Simulation summary

| Crystal | Symmetry | System | Functional | Remark | Result |
|---|---|---|---|---|---|
| wurtzite AlN | P63mc | Be on Al's site next to a vacancy of N, charge +1, spin 1/2, about Cs symmetry, nucleus: N with 4 Al at 1.85 to 1.91 Å, 1.85 Å from the atom with the most spin, mean of 2 alike | r2SCAN on HSE06 geometries | in a test radical the isotropic part was over 25% off the all-electron value | isotropic part of the nitrogen-14 hyperfine tensor 6.46 MHz; dipolar hyperfine coupling T of ¹⁴N (A∥ = A_iso + 2T) 1.60 MHz |
| h-BN | P63/mmc | C on N's site next to C on N's site, at the measured lattice, charge +1, spin 1/2, about C2v symmetry, nucleus: N with 3 B at 1.42 to 1.46 Å, 2.56 Å from the atom with the most spin | DD-PBE0 on HSE06 geometries | - | isotropic part of the nitrogen-14 hyperfine tensor 4.51 MHz; dipolar hyperfine coupling T of ¹⁴N (A∥ = A_iso + 2T) 6.68 MHz; ¹⁴N quadrupole coupling constant e²qQ/h 1.08 MHz; Voronoi atomic spin population ρ 0.124 electrons |